{"compound": "AlCoMnTa", "space_group": "F-43m", "method": "PBEsol", "G_Hill [GPa]": 131.2, "aggregate Young's modulus Y (VRH) [GPa]": 330.3, "C11 [GPa]": 403.7, "C12 [GPa]": 140.8, "C44 [GPa]": 131.0, "Poisson's ratio from the Hill-averaged bulk and shear moduli": 0.259}
{"compound": "Hf5NbPd4Al6", "space_group": "Amm2", "method": "HSE12s", "V/N [Å3/atom]": 18.0}
{"compound": "BiSO3F", "space_group": "P21/m", "system": "(010) slab, 3.5 Å film", "method": "HSE12+SOC", "remark": "doubtful: it includes the strain energy of another functional's geometry", "surface energy per unit area [J m⁻²]": 0.29}
{"compound": "Cu2Pd6Ge", "space_group": "P-62m", "system": "neutral palladium monovacancy (12-fold site), 27-atom cell, from the pure elements", "method": "r2SCAN", "formation energy E_f [eV]": 1.31}